Simulation summary

Formula, Space group, System, Functional, Remark, Result
TiCl on Si-terminated TiSi(210) (b < c < a setting), -, -, r2SCAN+rVV10//rev-vdW-DF2, the same calculation in rev-vdW-DF2 missed its lab check, "formation energy (against Ti(s), HCl(g) and H2(g)) -1.66 eV"
"Si3N4 (amorphous, 4.3 NH2 + 4.3 NH per nm²)", -, "N atom (bonded to 2 C and Hf, and to Si of the surface) of intact adsorbed Hf(NMe2)4, surface concentration Γ = 0.86 nm⁻²", PBEsol ΔSCF on r2SCAN+rVV10 geometries, "not checked against measurements; one small patch, and a learned potential made the glass; the surface is metastable, as it has a lower form; a bond of the surface opens", core-level N 1s binding-energy shift (relative to N bonded to 2 C and Hf in gaseous Hf(NMe2)4) 0.51 eV
TaN (tantalum nitride), No. 187, "WC-type, [2-1-10] tension under a constant hydrostatic tensile stress of 2 GPa, other stress components relaxed, stress and strain relative to the hydrostatic state", r2SCAN, -, "transverse strain (perpendicular to the load and to [0001], at 30% tensile strain) -10.7 %"
α-cristobalite SiO2(101) with 4.9 single silanols per nm², -, "N atom (in a molecule with no bond to the surface; bonded to 2 C and Si) of intact adsorbed SiMe2(NMe2)2, coverage 0.61 per nm²", r2SCAN on r2SCAN+rVV10 geometries, -, "Bader charge of N (ground state) -1.58 e; Bader charge of N (with the core hole, counting its charge) -1.34 e; adsorbate's gain of Bader electrons with the core hole (which overstates the charge transfer) 0.05"
wurtzite ZnO containing 8.33 at.% calcium relative to total cations, -, "fully relaxed, one Zn44Ca4O48 SQS, lowest unconstrained polarization switching pathway found for 48 f.u.", PBEsol, not checked against measurements, switching barrier 50.9 meV per formula unit
8-layer stack of BN in Ab Bc Ca Ab Bc Ca Ab Bc stacking, -, "stacking listed bottom to top, anions in uppercase", optB86b-vdW, not checked against measurements, mean electrostatic potential at layer 8's atoms minus layer 7's (from the bottom) 118.0 mV
GaN (gallium nitride), -, "fluorine at the nitrogen position (F_N), spin magnetic moments of 1 and 0 μB in charge states +1 and 0, respectively", r2SCAN + one-dimensional multiphonon theory with HSE06 coupling, "one charge is never the lowest (negative U); near or past the s-wave limit, so it only shows fast capture; such values missed their lab check badly, and real capture can be far faster", direct multiphonon capture cross-section at 300 K (electron capture at charge +1) 1.9e-13 cm²
"Cl-terminated Si0.5Ge0.5(001)-(2×1), pseudomorphically strained to Si (−2.0%)", -, "reaction SiCl2(g) + Cl* → SiCl3* (insertion in a surface bond) at a surface Si atom, slab model with a 2.36 nm² lateral cell", r2SCAN+rVV10, not checked against measurements; one random arrangement of the alloy, adsorption energy before reaction (negative if bound) -0.31 eV; reaction energy (from the separated reactants to the product) -1.70 eV
the gas-phase reaction Ag(guan) → Ag + guan, -, "guan: N,N'-diisopropyl-2-dimethylamidoguanidinato", a collision-limit estimate on PBE0-D3(BJ), not checked against measurements, log10 of an upper bound on the high-pressure rate constant in s⁻¹ (200 °C) -2.5; log10 of an upper bound on the high-pressure rate constant in s⁻¹ (300 °C) 0.9; log10 of an upper bound on the high-pressure rate constant in s⁻¹ (400 °C) 3.2
diamond cubic Si, Fd-3m, "Gd on Si's site, charge +1, Gd relaxed off the site, no free-carrier scattering, 1e20 defects/cm³, 300 K, relaxation-time approximation", r2SCAN + T-matrix and Boltzmann transport, this method missed its lab check on dopants that give free carriers, phonon frequency (below which 50% of the heat is carried) 2.7 THz; phonon mean free path (below which 50% of the heat is carried) 77 nm
isolated neutral Mg–V atom pair, -, "lowest potential curve found, separated-atom asymptote set to zero", scalar-relativistic PBE0, not checked against measurements, interaction energy (0.45 Å apart) 820.8 eV; interaction energy (0.5 Å apart) 599.6 eV; interaction energy (0.6 Å apart) 346.1 eV; interaction energy (0.7 Å apart) 219.5 eV; interaction energy (0.8 Å apart) 148.0 eV; interaction energy (0.9 Å apart) 99.66 eV
"t-HfO2 (101) slab in vacuum (P42/nmc, 5 cation layers)", -, "indexed with a = 3.6 Å, b = 3.6 Å, c = 5.2 Å, coverage of 1 H2O per 45 Å² on each surface", r2SCAN+rVV10, the same calculation in HSE06 missed its lab check; sensitive to the arrangement of H; the k-mesh can miss a band edge, "ionisation energy (from the bulk band edge, mean of both faces) 7.23 eV"
the gas-phase ion-pair formation e⁻ + PCl4 → PCl3⁺ + Cl⁻ + e⁻, -, -, CCSD(T)//ωB97X-D3(BJ), not checked against measurements, thermochemical threshold energy at 0 K 7.10 eV
Sn substituting for Cu at the (211) twin boundary in θ-CuAl2, -, one solute atom per 0.74 nm², RPBE, "not checked against measurements; a lower, rearranged form isn't counted", Rice-Wang change in the work of separation per solute atom (negative if embrittling) (solute at its most stable site on either fracture surface) -1.98 eV
joint attack of aqueous HF and H3O⁺ on cluster-modeled low-k organosilicate (Si(CH3)2(OH)-OSi(OH)3) with Si-O bond rupture, -, "explicit solvation by 3 extra waters, 1 molar etchant in preassociated form, direct channel, not via an adduct", PBE0-D3(BJ)/SMD//B3LYP-D4, this method missed its lab check, "Gibbs energy of the reactant complex relative to the separated reactants (25 °C) 8.1 kJ/mol; Gibbs energy of the transition state relative to the separated reactants (Si-F forms, Si-O breaks and 3 H transfers, 25 °C) 79.9 kJ/mol; Gibbs energy of the product complex relative to the separated reactants (25 °C) 3.6 kJ/mol"
monoclinic ZrO2, P21/c, "Sn on Zr's site, neutral, 1e20 defects/cm³, averaged over directions", HSE06 (partly with r2SCAN force constants) + T-matrix and Boltzmann transport, the same calculation in r2SCAN missed its lab check; the host's anharmonic force constants fit less well than usual, lattice thermal conductivity at 300 K (with only the defect's mass change) 11.0 W/(m K); lattice thermal conductivity at 300 K (with only the defect's force-constant change) 10.3 W/(m K)
vapor-phase conversion of GaF3 and SiH3 into GaF2 and SiH3F by an abstraction mechanism, -, -, CCSD(T)//ωB97X-D3(BJ), -, reaction enthalpy at 298 K -106.7 kJ/mol
Mo((CH3)3CN) adsorbed on Si-terminated Mo3Si(110), -, -, r2SCAN+rVV10//rev-vdW-DF2, the same calculation in rev-vdW-DF2 missed its lab check, "formation energy (against Mo(s), CH4(g), NH3(g) and H2(g)) 2.90 eV"
InGaZnO4 in the amorphous state, -, "Zn atom (bonded to 4 O; 3.80 Å from the defect) at an O vacancy holding one H (charge -1; as H on metal; the missing O was bonded to 1 Ga and 2 Zn; nearest metals Ga at 1.7 Å, Zn at 1.9 Å, Zn at 2.1 Å, Ga at 3.2 Å and Ga at 3.6 Å)", HSE06 on r2SCAN geometries, "such values missed their lab check; a learned potential made the glass; it may ionize in a larger cell; metals trap two of the electrons, and in HSE06 such forms are almost never as stable as charge +1", quadrupole coupling C_Q of ⁶⁷Zn -16.9 MHz
gaseous Ru(OB(OSiH3)2)Cp(CO)2, -, -, ωB97X-D3(BJ), -, dipole moment 5.93 D
atomic P adsorbed on Si-terminated hexagonal MoSi2(10-11), -, -, r2SCAN+rVV10//rev-vdW-DF2, the same calculation in rev-vdW-DF2 missed its lab check, formation energy (against PH3(g) and H2(g)) -1.35 eV
amorphous ternary oxide containing gallium and zinc in a mole ratio of 1 to 2, -, "Zn atom (neighbours O at 1.89, 1.95, 1.97 and 2.08 Å; nearest metal Ga at 3.04 Å; 4.85 Å from the defect) at an O vacancy (charge +1; the missing O was bonded to 2 Ga and 2 Zn; nearest metals Ga at 1.7 Å, Zn at 2.4 Å, Zn at 2.7 Å, Ga at 2.9 Å and Zn at 3.3 Å)", LAK on r2SCAN geometries, not checked against measurements; a learned potential made the glass; it may ionize in a larger cell; the isotropic part lacks core polarization; this form is never the stable one in HSE06, isotropic ⁶⁷Zn hyperfine coupling 11.4 MHz; principal ⁶⁷Zn hyperfine value (smallest in size) 10.6 MHz; principal ⁶⁷Zn hyperfine value (middle in size) 11.2 MHz; principal ⁶⁷Zn hyperfine value (largest in size) 12.5 MHz
WOCl4(ads) on surface-fluorinated α-phase Al2O3(0001) with 15.3 bridging F per 100 Å², -, "molecular adsorption, coverage 0.73 nm⁻²", r2SCAN+rVV10, -, deformation energy of the surface 0.00 eV; deformation energy of the adsorbate 0.00 eV; interaction energy of the deformed adsorbate and surface -0.47 eV; nonlocal dispersion term of the adsorption energy -0.36 eV; zero-point energy change on adsorption 0.01 eV; highest harmonic wavenumber of the adsorbate 1061 cm-1
H2O2-induced Si–C bond oxidation in aqueous medium for a cluster mimicking low-k SiOC:H (Si(OSiH3)3-CH3), -, "stepwise oxidative pathway, 1 M etchant, 3 added explicit waters", ωB97M-V/C-PCM//B3LYP-D4, this method missed its lab check, "Gibbs energy of the reactant complex relative to the separated reactants (25 °C) 34.2 kJ/mol; Gibbs energy of the intermediate relative to the separated reactants (adduct, 25 °C) 115.9 kJ/mol; Gibbs energy of the product complex relative to the separated reactants (25 °C) -308.5 kJ/mol"